First-principles data

wurtzite AlN (space group P63mc), Sc on Al's site next to a vacancy of N, charge -1, spin 1, about Cs symmetry, nucleus: Al with 3 N at 1.92 to 1.94 Å, 2.87 Å from the atom with the most spin, mean of 2 alike by HSE06 (remark: the isotropic part lacks core polarization) -> smallest-magnitude principal component of A(²⁷Al) 120 MHz, principal ²⁷Al hyperfine coupling of second-largest magnitude 124 MHz, principal ²⁷Al hyperfine coupling of largest magnitude 149 MHz